DFT results

the product complex of the gas-phase ligand exchange MoCl4 + Al(C2H5)3 → Mo(C2H5)Cl3 + Al(C2H5)2Cl, triplet by ωB97M-V//ωB97X-D3(BJ) (remark: not checked against measurements) -> enthalpy at 298 K with respect to the infinitely separated reactants -190.4 kJ mol⁻¹